Relaxed structures from a DFT study of an O vacancy near the interface of monoclinic ZrO2(001) on amorphous SiO2

They can include metastable forms and reference structures, such as a clean host or a free molecule. Learned potentials proposed many of the starting structures, and made any amorphous part.

A periodic cell (O177Si39Zr50, charge -2), relaxed in r2SCAN:
266
Lattice="11.5549 0 0 0.1303 11.6515 0 0 0 26.6745" pbc="T T T"
O 3.462 11.405 0.045
O 10.598 1.862 0.088
O 0.54 4.102 0.073
O 1.061 6.746 0.088
O 2.927 8.639 0.128
O 7.977 8.908 0.092
O 6.209 4.199 0.297
O 2.794 2.302 0.49
O 9.739 5.367 0.535
O 0.619 9.349 0.499
O 7.509 0.218 0.647
Zr 5.712 11.474 0.667
Zr 10.073 9.072 0.989
Zr 3.86 6.919 1.073
Zr 7.826 4.547 1.24
Zr 0.795 2.254 1.257
Zr 9.188 0.792 1.402
Zr 4.783 3.23 1.412
Zr 0.173 5.65 1.597
Zr 6.819 7.999 1.642
Zr 2.423 10.171 1.553
O 1.202 0.322 1.782
O 8.382 2.715 1.802
O 3.765 5.011 1.831
O 5.82 9.754 1.806
O 10.741 7.427 2.013
O 5.505 1.466 2.364
O 10.212 10.783 2.406
O 7.83 6.202 2.497
O 0.934 3.805 2.566
O 3.285 8.439 2.6
O 8.702 8.73 2.731
O 10.9 1.766 2.76
O 6.357 4.029 2.837
O 3.887 11.066 2.781
O 1.681 6.312 2.874
O 3.542 2.874 3.221
O 10.41 5.161 3.245
O 8.197 0.561 3.295
O 1.256 9.833 3.292
O 5.842 7.589 3.41
Zr 0.212 0.01 3.685
Zr 7.213 2.31 3.716
Zr 2.652 4.668 3.741
Zr 9.555 7.037 3.738
Zr 4.874 9.429 3.748
Zr 4.006 1.068 4.033
Zr 8.747 10.372 4.096
Zr 10.947 3.402 4.173
Zr 6.376 5.728 4.189
Zr 1.782 8.011 4.161
O 1.954 0.788 4.436
O 8.935 3.049 4.54
O 4.363 5.397 4.545
O 6.713 10.088 4.46
O 11.314 7.623 4.598
O 5.903 1.325 5.053
O 1.311 3.667 5.14
O 10.629 10.644 5.071
O 8.296 5.955 5.163
O 3.69 8.312 5.193
O 11.249 1.477 5.378
O 6.664 3.801 5.42
O 9.019 8.478 5.4
O 4.428 10.821 5.372
O 2.086 6.132 5.458
O 3.616 2.087 5.923
O 8.343 11.405 5.945
O 10.578 4.42 6.002
O 1.372 9.048 5.962
O 6.002 6.668 6.061
Zr 1.604 1.752 6.33
Zr 6.337 11.043 6.328
Zr 8.544 4.087 6.399
Zr 3.96 6.406 6.423
Zr 10.93 8.68 6.387
Zr 9.974 0.418 6.736
Zr 5.356 2.771 6.747
Zr 0.778 5.104 6.825
Zr 7.762 7.402 6.813
Zr 3.141 9.733 6.767
O 2.176 11.546 7.088
O 9.057 2.253 7.186
O 4.427 4.577 7.21
O 6.793 9.207 7.154
O 11.412 6.903 7.286
O 6.245 1.057 7.696
O 10.959 10.368 7.689
O 1.657 3.387 7.764
O 8.634 5.702 7.832
O 4.031 8.03 7.816
O 0.109 1.291 8.006
O 7.076 3.644 8.04
O 4.825 10.597 7.981
O 2.471 5.961 8.094
O 9.427 8.254 8.085
O 2.011 9.373 8.546
O 8.875 0.077 8.565
O 4.287 2.438 8.582
O 11.229 4.742 8.688
O 6.701 7.087 8.728
Zr 1.102 11.2 8.935
Zr 7.972 1.891 8.964
Zr 3.352 4.245 9.04
Zr 5.72 8.874 8.995
Zr 10.312 6.569 9.135
Zr 4.743 0.599 9.33
Zr 0.163 2.92 9.43
Zr 9.455 9.914 9.392
Zr 7.175 5.249 9.497
Zr 2.514 7.62 9.493
O 2.731 0.223 9.743
O 7.465 9.585 9.799
O 9.713 2.457 9.943
O 5.137 4.939 9.932
O 0.535 7.182 9.982
O 6.636 0.825 10.314
O 11.336 10.206 10.265
O 2.044 3.183 10.377
O 9.049 5.442 10.512
O 4.439 7.806 10.457
O 0.466 0.987 10.62
O 7.369 3.329 10.592
O 5.195 10.306 10.583
O 2.84 5.651 10.696
O 9.776 7.989 10.818
O 4.354 1.628 11.137
O 2.115 8.95 11.165
O 9.032 11.053 11.2
O 11.342 3.888 11.342
Zr 2.332 1.212 11.601
O 6.762 6.169 11.605
Zr 9.279 3.645 11.667
Zr 4.747 5.96 11.695
Zr 7.122 10.525 11.681
Zr 0.118 8.338 11.777
Zr 6.187 2.203 11.85
Zr 10.819 11.64 11.9
Zr 3.868 9.546 11.957
Zr 1.572 4.622 12.09
Zr 8.498 7.067 12.432
O 7.603 8.814 12.458
O 3.067 11.246 12.452
O 5.046 3.86 12.586
O 1.477 6.966 12.642
O 11.071 9.931 12.788
O 9.701 1.646 12.936
O 2.57 2.898 12.944
O 7.261 0.665 12.982
O 4.011 7.814 13.109
O 0.689 0.64 13.242
O 7.653 3.089 13.156
O 9.45 4.954 13.201
O 5.512 10.588 13.175
O 10.578 7.117 13.275
O 3.311 5.466 13.353
Si 4.036 3.089 13.612
O 4.787 1.578 13.707
Si 8.289 1.714 13.737
O 0.504 4.841 13.739
Si 2.73 6.953 13.655
Si 10.691 5.624 14.009
Si 5.05 0.031 14.313
O 1.586 9.882 14.341
O 8.165 6.988 14.46
Si 0.828 11.354 14.541
O 3.942 3.561 15.116
O 2.288 7.453 15.148
O 3.952 11.085 15.149
O 10.881 11.098 15.157
O 8.21 1.681 15.372
O 6.132 0.238 15.493
O 10.518 5.428 15.621
Si 1.607 8.85 15.606
O 9.044 9.189 15.665
O 1.527 0.367 15.796
Si 8.326 7.726 15.859
O 11.616 8.716 16.055
Si 10.441 9.851 16.1
Si 6.896 1.382 16.317
Si 2.921 11.17 16.366
O 6.87 7.913 16.53
O 5.999 2.733 16.552
Si 4.607 3.587 16.565
O 2.46 9.647 16.753
O 4.773 5.158 16.908
Si 10.368 5.91 17.145
O 9.147 6.963 17.072
O 3.494 2.948 17.544
O 3.43 0.28 17.633
O 0.184 6.618 17.644
O 10.326 10.413 17.601
O 4.641 7.745 17.724
O 7.23 0.766 17.781
Si 6.148 8.37 17.877
Si 4.232 6.197 18.029
O 6.369 9.962 17.985
O 10.129 4.739 18.291
O 2.649 6.077 18.255
Si 3.081 1.662 18.41
O 1.507 1.663 18.752
Si 7.083 11.168 18.799
Si 1.211 6.454 18.869
Si 10.139 10.703 19.161
O 6.698 7.755 19.29
O 5.004 5.73 19.37
O 10.791 0.418 19.532
O 8.534 10.793 19.45
O 4.004 1.735 19.718
O 1.317 7.828 19.697
Si 10.812 4.432 19.761
O 0.64 5.281 19.833
Si 0.388 1.483 19.913
O 11.169 2.887 20.038
O 10.841 9.52 20.027
O 6.006 11.496 19.961
Si 6.186 6.49 20.157
O 7.429 5.499 20.384
O 1.837 10.245 20.509
Si 0.741 9.037 20.576
Si 4.848 0.818 20.737
O 9.844 4.857 20.989
O 1.188 1.017 21.268
O 5.838 1.791 21.548
O 3.699 0.023 21.6
Si 8.377 5.045 21.615
O 5.527 6.889 21.591
Si 2.225 11.354 21.648
O 5.243 4.275 22.071
O 0.597 8.591 22.127
O 7.768 3.634 22.201
Si 6.256 3.061 22.437
Si 5.091 5.773 22.689
O 8.371 6.233 22.734
O 1.774 10.713 23.083
O 3.618 5.936 23.268
Si 0.808 9.435 23.5
O 6.102 5.879 23.941
O 6.069 2.517 23.952
O 10.93 9.933 24.023
Si 7.495 6.664 24.056
O 7.227 8.236 24.278
O 10.232 0.723 24.388
O 11.43 3.015 24.468
O 1.762 4.829 24.519
O 8.414 10.478 24.534
O 3.55 1.471 24.637
Si 3.292 5.268 24.728
O 1.415 8.5 24.66
O 10.792 5.509 24.809
Si 9.932 10.871 24.867
Si 4.825 2.463 24.974
O 4.173 3.932 25.012
Si 0.367 4.412 25.153
Si 11.216 1.638 25.256
Si 7.375 9.496 25.328
O 8.248 6.06 25.352
O 1.142 1.036 25.684
O 6.037 10.304 25.694
Si 9.792 6.263 25.838
O 3.646 6.28 25.889
Si 2.766 1.096 26.02
O 10.178 7.797 26.024
Si 1.427 8.235 26.267
O 5.266 1.857 26.417
O 10.081 10.855 26.478

A periodic cell (O177Si39Zr50, net moment 2 μB), relaxed in r2SCAN:
266
Lattice="11.5549 0 0 0.1303 11.6515 0 0 0 26.6745" pbc="T T T"
O 10.63 1.88 0.1
O 0.563 4.151 0.104
O 2.93 8.743 0.106
O 8.019 8.904 0.074
O 3.5 11.438 0.077
O 1.27 6.829 0.226
O 6.196 4.222 0.319
O 2.809 2.321 0.495
O 9.75 5.378 0.543
O 0.606 9.4 0.499
O 7.52 0.221 0.643
Zr 5.736 11.434 0.643
Zr 10.074 9.092 0.977
Zr 3.399 6.82 1.142
Zr 7.819 4.563 1.238
Zr 0.816 2.263 1.264
Zr 9.195 0.804 1.392
Zr 4.791 3.194 1.399
Zr 0.124 5.64 1.622
Zr 6.867 7.944 1.622
Zr 2.438 10.205 1.556
O 1.218 0.337 1.801
O 8.378 2.716 1.801
O 3.736 4.942 1.837
O 5.801 9.728 1.787
O 10.759 7.444 2.043
O 5.511 1.454 2.383
O 10.199 10.774 2.41
O 0.916 3.826 2.585
O 7.84 6.181 2.551
O 3.256 8.458 2.603
O 8.655 8.713 2.712
O 10.91 1.763 2.767
O 6.346 4.028 2.847
O 1.78 6.324 2.804
O 3.895 11.046 2.811
O 3.518 2.839 3.229
O 8.199 0.56 3.292
O 10.424 5.173 3.259
O 1.232 9.826 3.284
O 5.807 7.525 3.369
Zr 0.212 0.006 3.693
Zr 7.209 2.305 3.708
Zr 9.557 7.04 3.746
Zr 4.891 9.403 3.727
Zr 2.66 4.624 3.759
Zr 4.01 1.052 4.046
Zr 8.739 10.379 4.086
Zr 10.944 3.382 4.189
Zr 6.372 5.704 4.201
Zr 1.774 8.024 4.166
O 1.952 0.767 4.457
O 8.933 3.055 4.54
O 6.715 10.049 4.454
O 4.368 5.351 4.562
O 11.326 7.586 4.617
O 5.903 1.321 5.059
O 1.307 3.656 5.149
O 10.618 10.636 5.069
O 8.277 5.977 5.173
O 3.668 8.311 5.179
O 11.242 1.474 5.382
O 6.669 3.801 5.433
O 2.088 6.117 5.45
O 9.034 8.448 5.402
O 4.435 10.793 5.372
O 3.616 2.087 5.928
O 1.367 9.072 5.946
O 8.334 11.402 5.928
O 10.573 4.43 6
O 5.992 6.695 6.051
Zr 1.603 1.736 6.341
Zr 6.333 11.034 6.327
Zr 8.547 4.079 6.406
Zr 3.957 6.395 6.429
Zr 10.937 8.676 6.395
Zr 9.966 0.405 6.735
Zr 5.354 2.761 6.751
Zr 0.776 5.097 6.831
Zr 7.758 7.396 6.827
Zr 3.143 9.725 6.774
O 2.187 11.538 7.101
O 9.059 2.251 7.191
O 4.438 4.58 7.221
O 6.793 9.2 7.153
O 11.427 6.912 7.301
O 6.24 1.049 7.693
O 10.953 10.36 7.684
O 1.652 3.381 7.766
O 8.629 5.697 7.829
O 4.026 8.022 7.811
O 0.105 1.279 8.005
O 4.828 10.588 7.98
O 7.08 3.635 8.055
O 2.47 5.95 8.096
O 9.431 8.243 8.085
O 8.855 0.063 8.547
O 1.999 9.356 8.541
O 4.283 2.434 8.582
O 11.217 4.733 8.679
O 6.687 7.072 8.726
Zr 1.099 11.192 8.944
Zr 7.974 1.879 8.969
Zr 3.346 4.236 9.046
Zr 5.709 8.874 9.005
Zr 10.309 6.563 9.145
Zr 4.728 0.595 9.333
Zr 0.152 2.909 9.429
Zr 9.444 9.91 9.399
Zr 7.149 5.243 9.494
Zr 2.506 7.615 9.504
O 2.725 0.217 9.745
O 7.453 9.577 9.8
O 5.138 4.903 9.949
O 9.711 2.417 9.96
O 0.532 7.145 9.997
O 6.622 0.842 10.309
O 11.326 10.204 10.259
O 2.02 3.192 10.371
O 9.012 5.426 10.481
O 4.437 7.796 10.453
O 0.463 0.985 10.618
O 7.397 3.308 10.605
O 5.184 10.304 10.581
O 2.855 5.632 10.704
O 9.765 7.974 10.803
O 4.338 1.635 11.13
O 2.111 8.94 11.161
O 9.02 11.062 11.185
O 11.326 3.902 11.327
Zr 2.319 1.209 11.614
O 6.745 6.177 11.605
Zr 9.277 3.649 11.678
Zr 4.738 5.959 11.718
Zr 7.111 10.539 11.683
Zr 0.106 8.332 11.784
Zr 6.163 2.214 11.855
Zr 10.809 11.643 11.904
Zr 3.864 9.544 11.967
Zr 1.557 4.628 12.101
O 3.054 11.24 12.439
Zr 8.475 7.088 12.464
O 7.592 8.832 12.46
O 5.02 3.865 12.583
O 1.474 6.952 12.636
O 11.042 9.923 12.77
O 9.686 1.665 12.918
O 2.551 2.909 12.937
O 7.248 0.686 12.962
O 7.65 3.099 13.134
O 4.012 7.79 13.09
O 0.685 0.637 13.229
O 9.431 4.969 13.184
O 5.501 10.604 13.162
O 10.566 7.12 13.262
O 3.297 5.457 13.357
Si 4.014 3.095 13.626
O 4.769 1.584 13.692
Si 8.279 1.725 13.737
O 0.474 4.836 13.723
Si 2.721 6.95 13.662
Si 10.67 5.633 14.014
Si 5.042 0.038 14.317
O 1.577 9.885 14.325
O 8.159 7 14.461
Si 0.828 11.362 14.543
O 3.92 3.56 15.125
O 2.283 7.465 15.141
O 3.942 11.083 15.135
O 10.875 11.107 15.133
O 8.201 1.693 15.362
O 6.134 0.251 15.477
O 10.5 5.438 15.614
Si 1.599 8.863 15.604
O 9.04 9.198 15.645
O 1.53 0.378 15.784
Si 8.319 7.742 15.87
O 11.607 8.727 16.04
Si 10.433 9.864 16.092
Si 6.89 1.391 16.32
Si 2.923 11.181 16.367
O 5.991 2.741 16.537
O 6.861 7.928 16.519
Si 4.601 3.598 16.575
O 2.453 9.66 16.745
O 4.776 5.17 16.897
Si 10.363 5.917 17.147
O 9.143 6.973 17.067
O 3.445 0.297 17.617
O 3.494 2.962 17.557
O 0.18 6.627 17.63
O 10.32 10.435 17.584
O 4.634 7.757 17.711
O 7.225 0.772 17.776
Si 6.137 8.383 17.872
Si 4.228 6.208 18.021
O 6.359 9.975 17.972
O 2.645 6.083 18.228
O 10.128 4.737 18.275
Si 3.082 1.668 18.414
O 1.507 1.645 18.742
Si 7.079 11.171 18.796
Si 1.211 6.454 18.855
Si 10.134 10.705 19.152
O 6.694 7.764 19.278
O 4.994 5.744 19.366
O 8.53 10.79 19.438
O 10.788 0.412 19.535
O 3.999 1.732 19.724
Si 10.82 4.424 19.741
O 1.319 7.821 19.692
O 0.647 5.273 19.809
Si 0.388 1.476 19.906
O 11.173 2.881 20.023
O 10.837 9.51 20
O 6.006 11.499 19.961
Si 6.188 6.496 20.143
O 7.428 5.498 20.361
O 1.832 10.239 20.506
Si 0.734 9.034 20.558
Si 4.845 0.814 20.739
O 9.852 4.854 20.967
O 1.188 1.015 21.264
O 3.699 0.016 21.603
O 5.831 1.788 21.556
Si 8.385 5.041 21.581
O 5.548 6.89 21.59
Si 2.225 11.351 21.638
O 5.244 4.274 22.09
O 0.574 8.595 22.115
O 7.774 3.639 22.184
Si 6.268 3.059 22.428
Si 5.117 5.779 22.689
O 8.397 6.235 22.701
O 1.769 10.712 23.08
O 3.661 5.965 23.31
Si 0.797 9.441 23.476
O 6.139 5.882 23.94
O 6.106 2.513 23.953
Si 7.533 6.664 24.017
O 10.931 9.941 24.038
O 7.271 8.237 24.262
O 10.254 0.746 24.399
O 11.494 3.024 24.491
O 8.422 10.508 24.533
O 3.576 1.478 24.643
O 1.82 4.859 24.577
O 1.39 8.492 24.648
Si 3.36 5.279 24.759
O 10.855 5.526 24.832
Si 9.941 10.896 24.862
Si 4.865 2.46 24.969
O 4.218 3.93 25.037
Si 0.421 4.421 25.166
Si 11.251 1.644 25.264
O 8.296 6.073 25.319
Si 7.407 9.492 25.303
O 1.168 1.032 25.711
O 6.056 10.272 25.691
Si 9.819 6.261 25.829
Si 2.794 1.112 26.022
O 3.717 6.263 25.953
O 10.275 7.772 26.065
Si 1.434 8.325 26.251
O 5.295 1.846 26.42
O 10.077 10.876 26.482

A periodic cell (O177Si39Zr50, charge -1, net moment 1 μB), relaxed in r2SCAN:
266
Lattice="11.5549 0 0 0.1303 11.6515 0 0 0 26.6745" pbc="T T T"
O 10.607 1.861 0.095
O 0.548 4.097 0.083
O 1.074 6.744 0.103
O 2.936 8.633 0.14
O 7.995 8.918 0.109
O 3.47 11.387 0.063
O 6.162 4.142 0.285
O 2.798 2.285 0.497
O 0.629 9.347 0.503
O 7.519 0.243 0.622
O 9.74 5.368 0.569
Zr 5.74 11.442 0.649
Zr 10.077 9.078 0.989
Zr 3.88 6.901 1.067
Zr 7.765 4.601 1.213
Zr 0.803 2.251 1.257
Zr 9.183 0.822 1.398
Zr 4.758 3.2 1.4
Zr 0.177 5.649 1.597
Zr 6.841 7.933 1.621
Zr 2.43 10.158 1.557
O 1.21 0.313 1.797
O 8.365 2.744 1.806
O 5.83 9.767 1.821
O 3.753 4.992 1.85
O 10.759 7.438 2.036
O 5.504 1.462 2.379
O 10.208 10.803 2.41
O 0.937 3.805 2.571
O 7.861 6.197 2.567
O 3.302 8.437 2.613
O 8.712 8.738 2.749
O 10.908 1.768 2.768
O 6.334 4.047 2.837
O 3.879 11.054 2.81
O 1.687 6.312 2.89
O 3.52 2.856 3.231
O 8.189 0.571 3.29
O 10.44 5.176 3.277
O 1.242 9.813 3.286
O 5.858 7.581 3.432
Zr 0.216 0.005 3.68
Zr 7.216 2.33 3.692
Zr 2.663 4.665 3.736
Zr 9.572 7.043 3.738
Zr 4.894 9.424 3.736
Zr 4.011 1.065 4.034
Zr 8.751 10.386 4.084
Zr 10.952 3.407 4.17
Zr 6.378 5.724 4.19
Zr 1.787 8.005 4.158
O 1.955 0.778 4.455
O 8.939 3.059 4.55
O 6.725 10.081 4.472
O 4.374 5.386 4.567
O 11.332 7.604 4.632
O 5.905 1.336 5.057
O 1.31 3.674 5.149
O 10.627 10.64 5.073
O 8.284 5.982 5.184
O 3.678 8.321 5.195
O 11.248 1.477 5.385
O 6.671 3.812 5.429
O 9.037 8.457 5.427
O 4.436 10.809 5.38
O 2.103 6.13 5.482
O 3.619 2.096 5.93
O 8.346 11.419 5.943
O 10.581 4.435 6.012
O 1.376 9.079 5.956
O 6.006 6.697 6.073
Zr 1.606 1.75 6.328
Zr 6.345 11.05 6.322
Zr 8.554 4.093 6.395
Zr 3.972 6.408 6.433
Zr 10.948 8.686 6.392
Zr 9.977 0.418 6.729
Zr 5.358 2.771 6.739
Zr 0.783 5.106 6.824
Zr 7.769 7.406 6.824
Zr 3.145 9.735 6.769
O 2.188 11.551 7.107
O 9.068 2.264 7.202
O 4.442 4.585 7.228
O 6.799 9.212 7.165
O 11.432 6.919 7.313
O 6.25 1.067 7.697
O 10.96 10.377 7.691
O 1.66 3.394 7.771
O 8.639 5.71 7.84
O 4.033 8.037 7.825
O 0.112 1.295 8.013
O 4.836 10.604 7.987
O 7.087 3.652 8.055
O 2.481 5.962 8.115
O 9.442 8.255 8.104
O 8.863 0.075 8.559
O 4.288 2.441 8.586
O 2.005 9.368 8.552
O 11.224 4.742 8.692
O 6.694 7.083 8.743
Zr 1.104 11.203 8.94
Zr 7.98 1.891 8.962
Zr 3.352 4.243 9.044
Zr 5.717 8.886 9.002
Zr 10.319 6.572 9.145
Zr 4.737 0.606 9.328
Zr 0.159 2.92 9.426
Zr 9.452 9.925 9.396
Zr 7.158 5.252 9.487
Zr 2.513 7.625 9.502
O 2.733 0.224 9.753
O 7.462 9.584 9.813
O 9.718 2.427 9.971
O 5.146 4.914 9.957
O 0.539 7.158 10.007
O 6.629 0.848 10.314
O 11.33 10.211 10.266
O 2.024 3.197 10.378
O 9.014 5.434 10.492
O 4.44 7.803 10.465
O 0.47 0.991 10.625
O 7.401 3.317 10.607
O 5.191 10.31 10.588
O 2.86 5.635 10.715
O 9.773 7.973 10.825
O 4.346 1.644 11.137
O 2.114 8.951 11.173
O 9.026 11.071 11.196
O 11.333 3.915 11.338
Zr 2.328 1.213 11.611
O 6.751 6.19 11.625
Zr 9.283 3.661 11.676
Zr 4.747 5.971 11.717
Zr 7.119 10.542 11.685
Zr 0.113 8.34 11.79
Zr 6.171 2.222 11.852
Zr 10.816 11.649 11.905
Zr 3.867 9.552 11.967
Zr 1.564 4.634 12.101
Zr 8.487 7.096 12.467
O 7.61 8.842 12.479
O 3.063 11.25 12.454
O 5.029 3.869 12.592
O 1.481 6.959 12.644
O 11.053 9.934 12.782
O 9.693 1.667 12.929
O 2.557 2.913 12.941
O 7.25 0.693 12.968
O 7.658 3.106 13.136
O 4.015 7.807 13.105
O 0.687 0.641 13.241
O 9.443 4.974 13.194
O 5.509 10.604 13.171
O 10.579 7.127 13.284
O 3.309 5.467 13.365
Si 4.02 3.097 13.626
O 4.775 1.587 13.7
Si 8.284 1.732 13.738
O 0.489 4.845 13.737
Si 2.728 6.957 13.667
Si 10.682 5.636 14.024
Si 5.045 0.041 14.317
O 1.579 9.885 14.337
O 8.177 7.005 14.477
Si 0.828 11.361 14.548
O 3.92 3.555 15.13
O 3.947 11.087 15.143
O 2.287 7.465 15.151
O 10.879 11.105 15.154
O 8.201 1.7 15.366
O 6.135 0.251 15.484
O 10.506 5.426 15.627
Si 1.604 8.862 15.614
O 9.044 9.204 15.681
O 1.531 0.377 15.793
Si 8.336 7.738 15.886
O 11.614 8.726 16.06
Si 10.443 9.865 16.114
Si 6.892 1.392 16.322
Si 2.926 11.182 16.372
O 5.991 2.74 16.547
O 6.876 7.904 16.544
Si 4.6 3.596 16.577
O 2.461 9.659 16.753
O 4.769 5.169 16.898
O 9.169 6.975 17.084
Si 10.38 5.91 17.159
O 3.446 0.297 17.625
O 3.495 2.962 17.565
O 0.209 6.606 17.632
O 10.343 10.436 17.609
O 4.647 7.751 17.734
O 7.23 0.771 17.778
Si 6.153 8.373 17.891
Si 4.244 6.2 18.038
O 6.381 9.965 17.977
O 10.138 4.743 18.303
O 2.665 6.077 18.273
Si 3.087 1.666 18.424
O 1.513 1.647 18.758
Si 7.088 11.171 18.799
Si 1.222 6.457 18.874
Si 10.145 10.712 19.174
O 6.706 7.763 19.303
O 5.035 5.723 19.361
O 8.539 10.799 19.449
O 10.793 0.424 19.555
O 4.009 1.732 19.73
O 1.317 7.838 19.688
Si 10.824 4.434 19.773
O 0.647 5.292 19.841
Si 0.399 1.482 19.929
O 11.19 2.892 20.045
O 10.842 9.522 20.034
O 6.005 11.49 19.956
Si 6.203 6.489 20.164
O 7.449 5.504 20.397
O 1.839 10.249 20.515
Si 0.744 9.041 20.579
Si 4.855 0.81 20.744
O 9.857 4.85 21.003
O 1.201 1.019 21.282
O 3.709 0.015 21.609
O 5.853 1.777 21.551
Si 8.39 5.034 21.627
O 5.534 6.879 21.596
Si 2.234 11.352 21.657
O 5.251 4.261 22.072
O 0.605 8.587 22.13
O 7.776 3.624 22.209
Si 6.265 3.048 22.44
Si 5.099 5.759 22.688
O 8.387 6.212 22.758
O 1.784 10.707 23.092
O 3.627 5.922 23.269
Si 0.82 9.427 23.502
O 6.106 5.859 23.947
O 6.069 2.502 23.956
O 10.945 9.925 24.036
Si 7.503 6.633 24.073
O 7.247 8.205 24.304
O 10.238 0.718 24.395
O 11.454 3.004 24.476
O 1.761 4.845 24.53
O 8.426 10.463 24.537
O 3.543 1.444 24.635
Si 3.3 5.254 24.726
O 1.425 8.49 24.665
O 10.789 5.494 24.831
Si 9.942 10.864 24.87
Si 4.822 2.439 24.969
O 4.156 3.904 25.009
Si 0.375 4.405 25.16
Si 11.227 1.627 25.261
Si 7.396 9.476 25.331
O 8.247 6.019 25.375
O 1.146 1.018 25.706
O 6.049 10.277 25.691
Si 9.79 6.246 25.858
O 3.67 6.261 25.892
Si 2.774 1.074 26.025
O 10.175 7.782 26.046
Si 1.438 8.23 26.27
O 5.247 1.814 26.413
O 10.088 10.854 26.484
